Computed values

According to HSE06-D3(BJ)//r2SCAN+rVV10, the etch step (*O)4Si + HF(g) + NH3(g) → (*O)3SiF + *OH + NH3(g) (HF breaking the Si-O back bond, with NH3 as the proton's relay) on bare α-quartz SiO2(0001), closed by siloxane bridges (lateral cell size: 1.44 nm²) (remark: not checked against measurements) has a simultaneous adsorption energy of both reactant molecules (below zero when bound) of -0.92 eV and an energy of the separated products relative to the separated reactants for the best site found of -1.00 eV.